| Compound | Space group | Case | Functional | Remark | Surface energy [J/m²] | measured |
|---|---|---|---|---|---|---|
| Li2Mg | Cmcm | (100) surface, 7.3 Å film | MEAM (force field) | - | 0.49 | - |
| CaC2-type BaO$_{2}$ | - | (001) face, 13.5 Å film | LAK | doubtful: it includes the strain energy of another functional's geometry | 0.38 | - |
| theta-Al$_{2}$O$_{3}$ | C2/m, monoclinic | (100) face, 22.7 Å film | SevenNet-0 (machine-learned potential) | - | 0.59 | Al2O3 (phase not stated): mean surface energy 0.905 J/m² (polycrystal) |
| HfN | P6$_{3}$/mmc, hexagonal | (10$\bar{1}$0) face, 13.6 Å film | PET-OMAD-S (machine-learned potential) | - | 2.04 | - |
| ordered Hf$_{0.5}$Zr$_{0.5}$N | P4/mmm, tetragonal | (110) face, 11.3 Å film | PBEsol | - | 1.64 | - |
| ordered In$_{0.5}$Al$_{0.5}$Sb | R3m, rhombohedral | (11$\bar{2}$0) face, 9.0 Å film | MS2 | doubtful: it includes the strain energy of another functional's geometry | 0.54 | - |
| wurtzite AlN | P6$_{3}$mc, hexagonal | (10$\bar{1}$0) face, 8.1 Å film | MACE-MPA-0 (machine-learned potential) | - | 2.00 | - |
| orthorhombic VCrO$_{4}$ | - | (110) face, 4.6 Å film | PBEsol | - | 0.41 | - |
| alpha-cristobalite-like CO$_{2}$ | - | (100) face, 4.1 Å film | PBE | - | -1.07 | - |
| Au$_{2}$Ge$_{2}$Te$_{5}$ | P$\bar{3}$m1, trigonal | (11$\bar{2}$0) face, 4.2 Å film | PBE | - | 0.20 | - |
| ordered Ge$_{0.5}$Si$_{0.5}$O$_{2}$ | Cmmm, orthorhombic | (010) face, 9.2 Å film | PBE | doubtful: it includes the strain energy of another functional's geometry | 1.12 | - |
| Sn$_{2}$PdAu | P$\bar{3}$m1, trigonal | (11$\bar{2}$0) face, 6.3 Å film | LDA | doubtful: it includes the strain energy of another functional's geometry | 1.09 | - |
| Hf$_{4}$N$_{3}$ | I4/mmm, tetragonal | (100) face, 9.1 Å film | PBEsol | doubtful: it includes the strain energy of another functional's geometry | 1.95 | - |
| Co2GeSi | P21 | (100) surface, 9.1 Å film | r2SCAN | doubtful: it includes the strain energy of another functional's geometry | 1.62 | - |
| Ir2GaPb | P-6m2 | (11-20)-oriented surface, d_slab = 5.9 Å | optB88-vdW | doubtful: it includes the strain energy of another functional's geometry | 1.50 | - |
| Mg3STe2 | P-3m1 | (11-20) surface, 8.0 Å film | WC | doubtful: it includes the strain energy of another functional's geometry | 0.61 | - |